Crystal; System; Functional; Remark; C_Q (e²qQ/h) of ¹⁷O [MHz]
amorphous InGaZnO4 generated with a cooling rate of 270 K/ps; O atom (bonded to 1 In, 1 Ga and 1 Zn at 1.82 to 2.15 Å), sample 2, generated by quenching, no defect introduced; HSE06 on r2SCAN geometries; "such values missed their lab check; a learned potential made the glass; the sign means little, as η is near 1"; 4.22